Simulation summary

| Compound | Space group | System | Functional | Remark | Activation energy of diffusion at a fixed vacancy concentration [eV] |
|---|---|---|---|---|---|
| AlRh | Pm$\bar{3}$m, #221 | vacancy-mediated migration of cadmium, on Al's site, paired with a vacancy of Al | RPBE on r2SCAN geometries | the same calculation in r2SCAN missed its lab check | 1.96 |
| Si$_{2}$Zr | Cmcm, #63 | vacancy-mediated migration of niobium, on Zr's site, paired with a vacancy of Zr, axes c < a < b | PBEsol on r2SCAN geometries | the same calculation in r2SCAN missed its lab check | 5.40 |
| CNTi$_{2}$ | I4$_{1}$/amd, #141 | vacancy-assisted diffusion of substitutional iridium on titanium sites, an ordered alloy | optB86b-vdW on r2SCAN geometries | the same calculation in r2SCAN missed its lab check | 3.79 |
| Al$_{2}$Cu | I4/mcm, #140 | vacancy-mediated migration of niobium, on Al's site, paired with a vacancy of Al | r²SCAN | this method missed its lab check | 0.80 |
| Nb4N3 | I4/mmm | Mo migration by the vacancy mechanism, on Nb's site, paired with a vacancy of Nb | optB86b-vdW on r2SCAN geometries | the same calculation in r2SCAN missed its lab check | 3.45 |
| NbSi$_{2}$ | P6$_{2}$22, #180 | vacancy-mediated migration of aluminum, on Si's site, paired with a vacancy of Si | r²SCAN | this method missed its lab check | 0.86 |
| AlIr | Pm$\bar{3}$m, #221 | vacancy-mediated migration of sodium, on Al's site, paired with a vacancy of Al | optB86b-vdW on r2SCAN geometries | the same calculation in r2SCAN missed its lab check; may not be converged with the cell's size; an upper bound | 2.56 |
| Ni$_{3}$Si | Pm$\bar{3}$m, #221 | vacancy-mediated migration of hafnium, starting from Hf on Ni's site and a vacancy of Ni, whose lowest pair has Hf moved to Si's site | optB86b-vdW on r2SCAN geometries | the same calculation in r2SCAN missed its lab check; an upper bound | 0.62 |
| Ni2Al3 | P-3m1 | Pd migration by the vacancy mechanism, on Ni's site, paired with a vacancy of Ni | optB86b-vdW on r2SCAN geometries | the same calculation in r2SCAN missed its lab check; the whole cell distorts, so it may depend on the cell's size | 2.37 |
| AlSc | Pm$\bar{3}$m, #221 | vacancy-mediated migration of rhenium, on Al's site, paired with a vacancy of Al | PBEsol on r2SCAN geometries | the same calculation in r2SCAN missed its lab check | 2.92 |
| RuSi | Pm-3m | Ga migration by the vacancy mechanism, on Ru's site, paired with a vacancy of Ru | PBEsol on r2SCAN geometries | the same calculation in r2SCAN missed its lab check; may not be converged with the cell's size | 3.43 |
| ZrN | Fm-3m | Hf migration by the vacancy mechanism, on Zr's site, paired with a vacancy of Zr | optB86b-vdW on r2SCAN geometries | the same calculation in r2SCAN missed its lab check | 4.53 |
| TiSi | Pnma | W migration by the vacancy mechanism, on Ti's site, paired with a vacancy of Ti, axes b < c < a | optB86b-vdW on r2SCAN geometries | the same calculation in r2SCAN missed its lab check | 3.65 |
| Al$_{2}$Pt | Fm$\bar{3}$m, #225 | vacancy-mediated migration of germanium, on Al's site, paired with a vacancy of Al | PBEsol on r2SCAN geometries | the same calculation in r2SCAN missed its lab check | 1.04 |
| B$_{2}$Nb | P6/mmm, #191 | vacancy-mediated migration of beryllium, on Nb's site, paired with a vacancy of Nb | RPBE on r2SCAN geometries | the same calculation in r2SCAN missed its lab check | 4.62 |
| CW | P$\bar{6}$m2, #187 | vacancy-mediated migration of rhodium, on W's site, paired with a vacancy of W | PBEsol on r2SCAN geometries | the same calculation in r2SCAN missed its lab check | 3.44 |
| NV | P$\bar{6}$m2, #187 | vacancy-mediated migration of rhenium, on V's site, paired with a vacancy of V | PBEsol on r2SCAN geometries | the same calculation in r2SCAN missed its lab check | 2.54 |
| CZr | Fm$\bar{3}$m, #225 | vacancy-mediated migration of sodium, on Zr's site, paired with a vacancy of Zr | RPBE on r2SCAN geometries | the same calculation in r2SCAN missed its lab check | 2.38 |
| Ru2Al3 | I4/mmm | Pt migration by the vacancy mechanism, on Ru's site, paired with a vacancy of Ru | RPBE on r2SCAN geometries | the same calculation in r2SCAN missed its lab check; an upper bound | 2.95 |
| Si$_{2}$Ta | P6$_{2}$22, #180 | vacancy-mediated migration of vanadium, on Ta's site, paired with a vacancy of Ta | r²SCAN | this method missed its lab check; an upper bound | 5.65 |
| NTa | P$\bar{6}$2m, #189 | vacancy-mediated migration of lanthanum, on Ta's site, paired with a vacancy of Ta | r²SCAN | this method missed its lab check; may not be converged with the cell's size; a structure wasn't relaxed in its final electronic state | 4.75 |
| MoN | Pnma, #62 | vacancy-mediated migration of bismuth, on Mo's site, paired with a vacancy of Mo, axes b < c < a | r²SCAN | this method missed its lab check; the perfect host can distort, which makes this less sure; a structure wasn't relaxed in its final electronic state | 1.60 |
| C$_{2}$SiTi$_{3}$ | P6$_{3}$/mmc, #194 | vacancy-mediated migration of scandium, on Si's site, paired with a vacancy of Si | optB86b-vdW on r2SCAN geometries | the same calculation in r2SCAN missed its lab check | 0.99 |
| RuTi | Pm$\bar{3}$m, #221 | vacancy-mediated migration of beryllium, on Ti's site, paired with a vacancy of Ti | r²SCAN | this method missed its lab check; may not be converged with the cell's size; an upper bound | 3.02 |
| HfB2 | P6/mmm | Co migration by the vacancy mechanism, on Hf's site, paired with a vacancy of Hf | optB86b-vdW on r2SCAN geometries | the same calculation in r2SCAN missed its lab check; may not be converged with the cell's size; an upper bound | 4.58 |
| AlCTi$_{2}$ | P6$_{3}$/mmc, #194 | vacancy-mediated migration of yttrium, on Al's site, paired with a vacancy of Al | PBEsol on r2SCAN geometries | the same calculation in r2SCAN missed its lab check | 0.86 |
| Ti2N | P42/mnm | Ca migration by the vacancy mechanism, on Ti's site, paired with a vacancy of Ti | RPBE on r2SCAN geometries | the same calculation in r2SCAN missed its lab check | 1.93 |
| B$_{2}$Ta | P6/mmm, #191 | vacancy-mediated migration of zirconium, on Ta's site, paired with a vacancy of Ta | optB86b-vdW on r2SCAN geometries | the same calculation in r2SCAN missed its lab check | 6.25 |
| NiSi$_{2}$ | Fm$\bar{3}$m, #225 | vacancy-mediated migration of copper, on Ni's site, paired with a vacancy of Ni | optB86b-vdW on r2SCAN geometries | the same calculation in r2SCAN missed its lab check; an upper bound | 2.84 |
| AlRu | Pm$\bar{3}$m, #221 | vacancy-mediated migration of gold, starting from Au on Al's site and a vacancy of Al, whose lowest pair has Au moved to Ru's site | PBEsol on r2SCAN geometries | the same calculation in r2SCAN missed its lab check; a structure wasn't relaxed in its final electronic state; the lowest pair isn't fully relaxed; a lower, disordered structure isn't counted; an upper bound; the vacancy wasn't relaxed in its final electronic state | 3.13 |
| IrSi | Pnma, #62 | vacancy-mediated migration of nickel, on Ir's site, paired with a vacancy of Ir, axes b < a < c | r²SCAN | this method missed its lab check; an upper bound | 3.01 |
| N$_{2}$TaTi | I4$_{1}$/amd, #141 | vacancy-assisted diffusion of substitutional gold on nitrogen sites, an ordered alloy | optB86b-vdW on r2SCAN geometries | the same calculation in r2SCAN missed its lab check | 2.32 |